Simulation summary

Within SCAN, intermetallic TaNb2W3 (P4/mmm) is found to have a density of states within about 0.2 eV of the Fermi energy of 0.627 states/eV per atom.
intermetallic SrIrCuZn (R3m) was studied in PBEsol+U, where its density of states within about 0.2 eV of the Fermi energy equals 0.446 states/eV per atom and its average band velocity magnitude at E_F equals 4.788 10⁵ m/s.
In4Se2S (R-3m) (at 1.5 GPa) was studied in r2SCAN+rVV10, where its density of states within about 0.2 eV of the Fermi energy equals 0.396 states/eV per atom.
Ti3Se4Te2 (P3m1) was studied in r2SCAN+D3(BJ), where its density of states within about 0.2 eV of the Fermi energy equals 0.327 states/eV per atom.
Sc6Al2CN (Fm-3m) was studied in MS1, where its density of states within about 0.2 eV of the Fermi energy equals 0.320 states/eV per atom.
YScPdZn (Amm2) was studied in DFT (LDA), where its density of states within about 0.2 eV of the Fermi energy equals 0.912 states/eV per atom and its average band velocity magnitude at E_F equals 2.859 10⁵ m/s.
Within DFT-r2SCAN, intermetallic Ni2Co3Pd (P-6m2) is found to have a density of states within about 0.2 eV of the Fermi energy of 0.945 states/eV per atom, a spin polarisation in the vicinity of the Fermi level of -70.57 % and a maximum local spin moment of 2.037 Bohr magnetons.
Within DFT (LDA), intermetallic PtCu3 (Pm-3m) (+2.4% biaxial strain in the (001) plane) is found to have a density of states within about 0.2 eV of the Fermi energy of 0.455 states/eV per atom and an average band velocity magnitude at E_F of 5.801 10⁵ m/s.
intermetallic Y2Co2RhSn (C2/m) was studied in vdW-DF-cx, where its density of states within about 0.2 eV of the Fermi energy equals 0.977 states/eV per atom, its spin polarisation in the vicinity of the Fermi level equals -24.37 % and its maximum local spin moment equals 0.268 Bohr magnetons.
Within DFT-HSE06, the lanthanum platinum iridium germanide LaPtIrGe2 (I-4m2) is found to have a density of states within about 0.2 eV of the Fermi energy of 0.402 states/eV per atom.
intermetallic SrNi3ZnAl (P2/m) was studied in DFT-HSE06, where its density of states within about 0.2 eV of the Fermi energy equals 0.412 states/eV per atom.
intermetallic FeIn (P6/mmm) was studied in DFT-HSE06, where its density of states within about 0.2 eV of the Fermi energy equals 0.321 states/eV per atom, its spin polarisation in the vicinity of the Fermi level equals -33.55 % and its maximum local spin moment equals 2.919 Bohr magnetons.
Within v2-sregTM, the calcium lithium aluminum sulfide CaLi2AlS4 (I-42m) is found to have a density of states within about 0.2 eV of the Fermi energy of 0.838 states/eV per atom.
Within DFT-PBEsol, ordered PbGe0.5Si3.5 (Imm2) is found to have a density of states within about 0.2 eV of the Fermi energy of 0.094 states/eV per atom, a G_H of 38.06 GPa, a Young's modulus (Voigt–Reuss–Hill average) of 96.63 GPa, a Hill-averaged Poisson ratio of 0.270, a polycrystalline longitudinal sound velocity of 5.002 km/s and a speed of sound (shear waves, polycrystal) of 2.810 km/s.
Within HLE17, intermetallic Ta2Co2Ir3Rh (Fmmm) is found to have a density of states within about 0.2 eV of the Fermi energy of 0.663 states/eV per atom.
Within HISS, intermetallic MnFe5 (F-43m) (at 5 GPa) (remark: doubtful: the run may have ended in a false, metastable or unconverged electronic or spin state) is found to have a density of states within about 0.2 eV of the Fermi energy of 0.687 states/eV per atom and a spin polarisation in the vicinity of the Fermi level of -71.88 %.